Crystal	Space group	System	Functional	Remark	⁸⁷Sr quadrupolar coupling constant C_Q [MHz]	Integrated spin magnetization in the atom's Voronoi volume [electrons]
tetragonal strontium titanate	No. 140	Rh substituting for Ti, charge 0, spin 1/2, about C1 symmetry, nucleus: Sr with 12 O at 2.64 to 2.88 Å, 3.36 Å from the atom with the most spin	DD-PBE0 on HSE06 geometries	some of the distortion may be the host's own	-5.42	0.001